Computed values

## bare TiN(100), reaction IiPr → C9H15N2* + H* (by C-H scission, with the H going to the surface's N; IiPr = 1,3-diisopropylimidazol-2-ylidene), 1.16 nm² cell
r²SCAN+rVV10 results
interatomic distance across the newly formed H–N bond in the relaxed product: 1.02 Å

## a-Si3N4 surface bearing 4.3 NH2 groups and 4.3 NH groups per nm², reaction BuNH2 → C4H10N* + H* (by N-H scission, opening one of the surface's Si-N bonds; BuNH2 = butylamine), cell footprint 1.16 nm²
r²SCAN+rVV10 results
remark: its edge-sharing tetrahedra may be unusually reactive; one patch of a glass that a learned potential made; the slab has a lower form
interatomic distance across the newly formed H–N bond in the relaxed product: 1.01 Å
interatomic distance across the newly formed N–Si bond in the relaxed product: 1.74 Å

## AlN(0001), with NH2 on three in four of the top Al atoms and NH3 on the rest, carrying the product of N-H* + Mo(NtBu)2(NMe2)2 → N-Mo(NtBu)2(NMe2)* + HNMe2, reaction Mo(NtBu)2(NMe2)* + H2 → MoH(NtBu)(NHtBu)(NMe2)*, cell footprint 1.00 nm²
r²SCAN+rVV10 results
remark: the polar slab has an unscreened field; the precursor's own reaction is doubtful
interatomic distance across the newly formed H–N bond in the relaxed product: 1.01 Å
interatomic distance across the newly formed Mo–H bond in the relaxed product: 1.74 Å